Computed values

| Crystal | Symmetry | Case | Method | Theoretical energy gap [eV] | measured |
|---|---|---|---|---|---|
| trigonal sulfur (S) | P3₁21 | - | GW (G0W0 from PBE) | 4.3 | S (Fddd): band gap 2.65 eV (298 K) |
| hexagonal InCsO₂ | P6₃/mmc | under 4 GPa | DFT-r2SCAN | 3.0 | - |